Simulation summary

O3-type NaCrS2(11-20) surface [R-3m, No. 166], thickness t = 3.5 Å by GGA-PBE -> WF 3.72 eV
Rh2S3, slab model of the (0001) surface, about 8 Å thick, with indium in place of the outermost rhodium by WC -> ionization potential 5.34 eV
TiCuAl2 [Imm2], (100) surface, 8.2 Å film by GGA-PBE -> surface energy 1.38 J/m²
ordered Ge0.3Si0.7 [Imm2, No. 44] by PET-OMat-S (machine-learned potential) -> E_f 0.02 eV per atom
alpha-CaH2 by PBE0@PBE -> theoretical smallest direct gap 5.740 eV
MgCd4HgSeS5 [Cm, No. 8] by LAK (remark: doubtful: it includes the strain energy of another functional's geometry) -> E_f -0.89 eV per atom
ThNi2B2C [I4/mmm, No. 139], copper-on-nickel substitution, substitution level 1/10 by r²SCAN -> average DOS within approximately ±0.4 eV of the Fermi level 0.486 states/eV per atom
CdZn2Te3(100) surface [I-4m2, No. 119], thickness t = 11.0 Å by GGA-PBEsol -> surface energy 0.30 J/m²
Re2RuPtSi2 [Pmn2_1, No. 31], neutral hydrogen at an interstitial site, vs. pure elements, 24 atoms/cell by vdW-DF2 (remark: doubtful: it includes the strain energy of another functional's geometry) -> formation energy 1.42 eV
B3 AlAs(110) surface, thickness t = 4.0 Å by CHGNet 0.3.0 (machine-learned potential) -> surface energy 0.46 J/m²
YB6 [Pm-3m], neutral B vacancy, 28-atom cell, Y-rich by GGA-PBEsol -> formation energy 2.40 eV
LuNi4Sn [F-43m, No. 216] by GGA-PBE -> average DOS within approximately ±0.4 eV of the Fermi level 0.921 states/eV per atom
Ti3Cu2Al2 [I4mm, No. 107] by r²SCAN -> unit cell dimension a 2.865 Å, c lattice constant 25.21 Å
chalcopyrite ZnSnSb2(110) surface, thickness t = 4.4 Å by HSEsol -> ionization potential 5.20 eV
fluorite-type Al2Cu(111) surface, thickness t = 6.6 Å by EAM (force field) -> surface energy 1.05 J/m²
HfTaSe4 [P2/m, No. 10], nanosheet, 3 monolayers by optB88-vdW -> WF 5.08 eV